GaN:B (P63mc, [B] = 2.7×10²¹ cm⁻³, 6.25% of Ga sites), periodic array of neutral dopants, at the undoped r2SCAN lattice, no spin-orbit coupling by TASK on r²SCAN geometries (remark: the same calculation in HSE06 missed its lab check) -> calculated change in the band gap on doping (between the host-like band edges) -0.173 eV
F-43m BAs with [S_As] = 2.3×10²¹ cm⁻³ (6.25% of As sites), periodic array of neutral dopants, at the undoped r2SCAN lattice, no spin-orbit coupling by LAK on r²SCAN geometries (remark: the same calculation in HSE06 missed its lab check) -> calculated change in the band gap on doping (between the host-like band edges) -0.007 eV
heavily doped CdTe (F-43m) with 3.12% substitution of Te by Br ([Br] = 4.5×10²⁰ cm⁻³), periodic array of neutral dopants, at the undoped r2SCAN+rVV10 lattice, no spin-orbit coupling by LAK on r²SCAN geometries (remark: the same calculation in HSE06 missed its lab check) -> calculated change in the band gap on doping (between the host-like band edges) -0.060 eV
heavily doped InSb (F-43m) with 1.56% substitution of In by Sn ([Sn] = 2.3×10²⁰ cm⁻³), periodic array of neutral dopants, at the undoped r2SCAN+rVV10 lattice, no spin-orbit coupling by r2SCAN (remark: the same calculation in HSE06 missed its lab check) -> calculated change in the band gap on doping (between the host-like band edges) -0.041 eV